Simulation summary

According to LAK on r²SCAN geometries, an O atom (bonded to 1 In, 1 Ga and 2 Zn at 1.93 to 2.28 Å) in glassy InGaZnO$_{4}$ (defect-free, quenched sample 1) (remark: such values missed their lab check; a learned potential made the glass) has a ¹⁷O NMR quadrupolar coupling parameter C_Q of -1.70 MHz.